First-principles data

Formula & Space group & System & Functional & Result \\
\hline
Cu & No. 225 & ordered Ca-for-Cu substitution (1 per 16 Cu sites), charge-neutral Cu$_{15}$Ca supercell (Im-3m) under uniaxial tensile stress along [110] & r²SCAN & length of the most stretched Cu–Cu bond at 6.1% tensile strain 2.698 angstrom; length of the most stretched Cu–Cu bond at 7.5% tensile strain 2.748 angstrom; length of the most stretched Cu–Cu bond at 10% tensile strain 2.843 angstrom \\
cubic Cu1 Pd1 & No. 221 & tensile axis ∥ [100], all other σ$_{ij}$ = 0 & r²SCAN & length of the most stretched Cu–Cu bond at 0% tensile strain 2.980 angstrom; length of the most stretched Cu–Cu bond at 1% tensile strain 3.010 angstrom; length of the most stretched Cu–Cu bond at 2.5% tensile strain 3.054 angstrom \\